Computed values

formula & space group & measured & functional & result \\
\hline
magnesium tungsten molybdenum oxide Mg2WMoO6 & P1, #1 & - & r2SCAN+U & density ρ 6.39 g cm⁻³; energy above the convex hull of competing phases 59 meV/atom \\
raspite (PbWO4) & - & density = 8.517 g/cm³ (raspite, calculated from X-ray cell) & r2SCAN & density ρ 8.31 g cm⁻³; energy above the convex hull of competing phases -62 meV/atom; cohesive energy E_c 5.77 eV atom⁻¹ \\